{"compound": "unsupported (111) nanosheet comprising 5 cationic layers of orthorhombic Pbcn-ZrO₂", "system": "indexed with a = 5.0 Å, b = 5.6 Å, c = 5.2 Å, coverage of 1 HF per 48 Å² on each surface", "method": "r2SCAN on r2SCAN+rVV10 geometries", "remark": "not checked against measurements; the Pbcn crystal isn't quite a minimum; it may have no barrier to the lower form; sensitive to the arrangement of H; only metastable", "absolute difference in E_vac between the top and bottom surfaces [eV]": 0.00}